Computed values

Calculations on a neutral Mo-site vacancy in majindeite (Mg2Mo3O8) (Mo-rich) with r2SCAN yield a formation energy of 4.13 eV.
Calculations on MnPt7N16 (R-3) with r2SCAN yield a heat of formation of 0.29 eV atom⁻¹.
With r2SCANh, we obtain for silver scandium gallium oxide (Ag8ScGa7O16) (#12) a magnetic moment per atom of 0.00 μ_B/atom.
Calculations on Cl in an interstitial position in Sc8C3N (#166) with r2SCAN yield a single-atom chlorine binding energy in the host of 3.46 eV, a lattice volume expansion due to a single chlorine interstitial of 10.9 Å³ and a difference in total cell magnetic moment (with minus without one interstitial Cl atom) of 0.00 Bohr magnetons.
With r2SCAN, we obtain for the (10-17) surface plane of lanthanum titanium oxide (La4Ti3O12) (#148) a surface energy σ of 1.10 J m⁻².
With r2SCAN+rVV10, we obtain for intermetallic MnGa4 (#229) a shear modulus μ of 70 GPa and a modulus of elasticity of 168 GPa.
With HSE06, we obtain for Mg4TeSe3 (#166) a calculated minimum vertical gap between the valence and conduction bands of 2.10 eV and a calculated band gap with SOC of 0.83 eV.
Calculations on the (01-1) surface of Mo11RhSi24 (P1) with r2SCAN yield a surface energy σ of 1.70 J m⁻².
With r2SCAN, we obtain for the (310) surface plane of tantalum nickel boride (Ta4NiB) (#124) (spin-restricted) a surface energy σ of 3.09 J m⁻².
With r2SCAN, we obtain for scandium platinum germanide (ScPt7Ge2) (#139) an average volume per atom of 16.3 Å3/atom.
Calculations on the (010) surface plane of intermetallic Y2ThIr (#62) with r2SCAN yield a surface energy σ of 1.04 J m⁻².
With r2SCAN+rVV10, we obtain for ZnZrB4C16N16 (#164) (remark: the magnetic order is undecided) a maximum local magnetic moment of 0.44 Bohr magnetons, a saturation magnetic polarisation J_s of 0.04 T and a spin polarization ratio at the Fermi energy (absolute value) of 100 %.
With r2SCAN, we obtain for intermetallic Hf2V3Co (#166) a heat of formation of -0.15 eV atom⁻¹.
With r2SCAN+U, we obtain for thallium chromium fluoride (TlCrF4) (#15) a heat of formation of -2.73 eV atom⁻¹.
Calculations on Li2Si3O7 (#57) with HSE06 yield a calculated minimum vertical gap between the valence and conduction bands of 7.25 eV.
Calculations on magnesium mercury sulfide (MgHg2S3) (#44) with r2SCAN+rVV10 yield a calculated density of 5.90 g/cc, an energy above the convex hull of competing phases of 54 meV/atom and a cohesive energy E_c of 2.76 eV atom⁻¹.